First-principles data

Crystal & Symmetry & Functional & Result \\
\hline
Al$_{4}$ScY$_{3}$ & P4/mmm & DFT-r2SCAN & average Bader charge of Y 1.33 e; average Bader charge of Sc 1.30 e; average Bader charge of Al -1.32 e \\
Na$_{2}$K$_{3}$RbBr$_{6}$ & C2/m & r2SCAN+rVV10 & average Bader charge of Rb 0.82 e; average Bader charge of K 0.83 e; average Bader charge of Na 0.89 e; average Bader charge of Br -0.85 e \\
Eu(CO3)F & C2 & DFT-r2SCAN & average Bader charge of Eu 2.23 e; average Bader charge of C 2.40 e; average Bader charge of O -1.28 e; average Bader charge of F -0.79 e \\
V$_{3}$O$_{5}$B & P2$_{1}$2$_{1}$2 & r2SCAN+U & average Bader charge of V 1.67 e; average Bader charge of B 2.41 e; average Bader charge of O -1.48 e \\